First-principles data

formula	symmetry	system	functional	result
CdHg4Se2Te3	C2/m	at 3 GPa	r2SCAN	longest Cd–neighbour distance in the first coordination sphere 2.887 Å; ΔV/V -5.214 %
Mg<sub>2</sub>Cd<sub>3</sub>S<sub>3</sub>Se<sub>2</sub>	Imm2, no. 44	+1% uniaxial strain parallel to [001]	HSE06	longest Cd–neighbour distance in the first coordination sphere 2.644 Å; average transverse strain -0.403 %
CdMnS<sub>2</sub>	Cm, no. 8	ε<sub>biax</sub> = -1% in the (100) plane	PBEsol	longest Cd–neighbour distance in the first coordination sphere 2.515 Å; relative change in the (100) interplanar spacing 0.995 %
Pb<sub>6</sub>Cd<sub>4</sub>Se<sub>4</sub>TeS<sub>5</sub>	Pm, no. 6	-1.5% uniaxial strain parallel to [100]	HSE06	longest Cd–neighbour distance in the first coordination sphere 3.002 Å
AgCdGaTe<sub>2</sub>Se	Cc, no. 9	ε<sub>biax</sub> = +3% in the (100) plane	HSE06	longest Cd–neighbour distance in the first coordination sphere 2.945 Å; relative change in the (100) interplanar spacing -2.197 %
SrCd<sub>6</sub>ZnAg<sub>3</sub>	Amm2, no. 38	-	r2SCAN	longest Cd–neighbour distance in the first coordination sphere 3.513 Å
CdZn4O5	Immm	-	r2SCAN	longest Cd–neighbour distance in the first coordination sphere 2.322 Å